Computed values

[LDA] TiGaAlGe in P4/nmm, (112) surface: specific surface energy = 1.15 J/m^2
[r2SCAN+rVV10] trigonal HgO₆Sb₂ in P-31m, trigonal: mean atomic volume = 13.1 Å³ per atom